Q: What does HISS give for YAuPd4 in F-43m, no. 216?
A: The mean atomic volume is 17.4 Å³ per atom.

Task: estimate the PET-OMat-S (machine-learned potential) result for a two-dimensional (2D) nanosheet of CdSnSeTe (remark: without LO-TO splitting).
Answer: ω_max(Γ) 157 cm-1

Q: What does GW (G0W0@r²SCAN) give for Pb2Cd3SeTe4 in Cm, no. 8?
A: The theoretical electronic band gap is 1.71 eV.

Q: What does r²SCAN give for Ga5Al2As3Sb4 in R3m?
A: The a-axis length is 4.216 Å, the c-axis lattice parameter is 72.18 Å, the crystallographic density D_x is 4.996 g cm⁻³ and the ⟨d_NN⟩ is 2.533 Å.

Q: What does PET-OMat-S (machine-learned potential) give for wurtzite GeC in P6_3mc, no. 186 ((0001) plane strained biaxially by -1.5%)?
A: The mean atomic volume is 11.9 Å³ per atom.

Q: What does PET-OMat-S (machine-learned potential) give for SrLa2Ni3Ag3 in P-62m, no. 189?
A: The lowest optical-branch frequency at the BZ center (negative for an imaginary mode) is 49.35 cm-1.

Task: estimate the GGA-PBEsol result for La4Al2O in I4/mmm, no. 139.
Answer: near-Fermi-level density of states (DOS, window half-width ≈ 0.2 eV) 0.960 states/eV per atom

Q: What does AM05 give for Ni2CoTaO6 in R3?
A: The near-Fermi-level density of states (DOS, window half-width ≈ 0.2 eV) is 0.715 states/eV per atom, the spin polarisation of the electronic states near the Fermi level is -80.53 % and the maximum atom-resolved spin moment is 2.670 μ_B.

Task: estimate the GGA-PBEsol result for Y3C2 in R-3m, no. 166 (external pressure of 1.5 GPa).
Answer: theoretical electronic band gap 0.00 eV

Task: estimate the HSE12 result for LaPdPtGe2 in I-4m2, no. 119 (with the lattice vectors of CaPdPtGe2).
Answer: theoretical electronic band gap 0.00 eV

Q: What does HSE give for MnTe in F-43m, no. 216 ((111) plane strained biaxially by -0.75%)?
A: The maximum atom-resolved spin moment is 4.522 μ_B.
Measurements on unstrained MnTe (NiAs type, P63/mmc) find an ordered moment of 5 μB (for Mn).

Q: What does LDA give for Ru4CoIr7 in C2, no. 5 (uniaxial [010] strain of -2.4%)?
A: The near-Fermi-level density of states (DOS, window half-width ≈ 0.4 eV) is 0.988 states/eV per atom.

Task: estimate the r²SCAN+D3(BJ) result for Sr3In2O4Te2 in R-3m, no. 166.
Answer: near-Fermi-level density of states (DOS, window half-width ≈ 0.4 eV) 0.237 states/eV per atom

Q: What does HSE give for Mg7S2Se2Te3 in R3m, no. 160 ((11-20) plane strained biaxially by -1.5%)?
A: The theoretical electronic band gap is 2.34 eV.

Task: estimate the r²SCAN result for Sr2Nb2O7 in Cmc21 (-2.4% uniaxial strain along [001]) (remark: doubtful).
Answer: hole effective mass m_h* harmonically averaged over directions 2.553 mₑ

Task: estimate the SevenNet-0 (machine-learned potential) result for Zn2Ni12CuAg in Cmmm.
Answer: E_form 0.01 eV/atom